2H-WS2 (space group P63/mmc), sheet, 5 layers; r²SCAN+rVV10; average nearest-neighbor distance 2.408 Å; distance between the outermost atomic planes 28.10 Å; mean interlayer spacing ⟨d⟩ 6.242 Å
B4 magnesia(10-10) surface, d_slab = 11.4 Å; hybrid DFT (HSE06); calculated band gap Eg 4.35 eV; vs lab value: bulk MgO (magnesia, Fm-3m): band gap 7.8 eV
Ti2FeCo intermetallic (space group P4/mmm); SevenNet-l3i5 (machine-learned potential); modulus of rigidity (Hill average) 42.23 GPa; modulus of elasticity (Hill average) 117.4 GPa; C11 228.7 GPa; C12 154.8 GPa; C13 143.9 GPa; C33 264.1 GPa
GeSi2 (space group C2/m); DFT-PBE; a-axis length 13.04 Å; unit-cell edge length b 3.941 Å; c-axis length 5.559 Å; lattice parameter β (conventional cell) 115.2 degrees
WSeTe (space group P6_3mc), sheet, 1L; r²SCAN+D3(BJ); average nearest-neighbor distance 2.603 Å; distance between the outermost atomic planes 3.470 Å; a-axis length 3.419 Å
germanium(IV) nitride (space group P31c), neutral vacancy on the nitrogen sublattice (site 1 of 4), calculated in a cell of 28 atoms; DFT-PBE; avg. 1NN radial relaxation around the defect (+ outward, − inward) -0.088 Å; greatest distance moved by any host atom 0.196 Å
ScCu3In2O6 (scandium copper indium oxide) (space group C2/m), (010) slab, d_slab = 9.8 Å; DFT-PBE; calculated Eg (direct) 0.619 eV
diamond cubic elemental tin(311) surface, H-capped slab of thickness 12.0 Å; DFT-PBE; centre-to-centre vertical distance between the film's highest and lowest atoms other than hydrogen 10.39 Å; closest contact distance among atoms other than hydrogen 2.844 Å
Zn2SSe (space group R3m), (11-20) surface, 5.9 Å film; hybrid DFT (HSE06); calculated Eg (direct) 3.212 eV
B2SbP (space group P-4m2); DFT-PBEsol; V/N 14.5 Å^3/atom
RbNiCl3 (space group P63/mmc), neutral Ni vacancy, 30-atom cell; vdW-DF-cx (remark: not the ground state); net μ_spin per cell 8 μ_B; largest atomic spin magnetic moment 1.370 μ_B
CsCNS (space group Pnma), Ga substituting for C, 1 in 8; DFT (r2SCAN); a-axis length 8.392 Å; unit-cell edge length b 6.254 Å; c-axis length 8.336 Å; mean distance between the dopant and the closest atom 1.778 Å; change in cell volume per atom 2.245 %
α-quartz silicon dioxide(0001) surface (space group P3_221), d_slab = 5.4 Å; DFT (r2SCAN); ionisation energy 8.59 eV; vs lab value: SiO2 (amorphous): ionisation energy 9.4 eV
ordered Al0.125Ga0.875As0.5Sb0.5 (space group Pm); AM05; V/N 26.2 Å^3/atom
NbMo intermetallic (space group Pm-3m); DFT-PBEsol; density of states within about 0.2 eV of the Fermi energy 0.583 states/eV per atom; average band velocity magnitude at EF 8.414 10⁵ m/s
hexagonal lanthanum(III) oxide (space group P-3m1), neutral vacancy on the oxygen sublattice (6-fold site), calculated in a cell of 30 atoms; DFT-PBEsol; calculated largest eigenvalue gap in the neighborhood of the Fermi level 3.053 eV; calculated occupied-unoccupied gap 0.373 eV; vs lab value: undoped La2O3 (hexagonal, P-3m1): band gap 5.8 eV